Simulation summary

gaseous MgF(NH2), name: amidofluoromagnesium
functional: ωB97M-V//ωB97X-D3(BJ)
Mg 3s weight in the excess-electron MO of the relaxed anion: 56 %
fraction of the excess-electron orbital not spanned by the occupied free-atom shells at the anion equilibrium geometry: 34 %
root-mean-square orbital radius r_rms of the excess electron (relaxed anion): 2.7 Å

gaseous MgI2, name: magnesium diiodide
functional: ωB97M-V//ωB97X-D3(BJ)
Mg 3s weight in the excess-electron MO of the relaxed anion: 59 %
I 5p weight in the excess-electron MO of the relaxed anion: 20 %
fraction of the excess-electron orbital not spanned by the occupied free-atom shells at the anion equilibrium geometry: 18 %
root-mean-square orbital radius r_rms of the excess electron (relaxed anion): 2.5 Å